DFT results

Si₂Cl₆* on Si-terminated C54-TiSi₂(111); rev-vdW-DF2; d(Cl–Si) in the adsorbate 2.05 Å; internal Si-Si bond length of the adsorbate 2.37 Å